Computed values

| formula | symmetry | functional | interband ε$_2$ at 3 eV | interband ε$_2$ at 5 eV |
|---|---|---|---|---|
| Nb4InB2As | P-6m2 | DFT-r2SCAN | 16 | 14 |